DD-PBE0 on HSE06 geometries gives the complex formed by gallium-site boron and gallium-site iron (B_Ga–Fe_Ga) in hexagonal GaN (charge 0, spin 5/2, about C1 symmetry, nucleus: Ga with 4 N at 1.94 to 1.95 Å, 3.17 Å from the atom with the most spin) (remark: the isotropic part lacks core polarization) a ⁶⁹Ga isotropic hyperfine coupling of 6.92 MHz and a b(⁶⁹Ga) (axial hf term, A∥ = a + 2b) of 1.11 MHz.